| crystal | case | method | remark | energy of mixing from BP and AlP as such sheets [meV/atom] |
|---|---|---|---|---|
| AlBP2 | two-dimensional structure | PBE | doubtful: it includes the strain energy of another functional's geometry | 205.1 |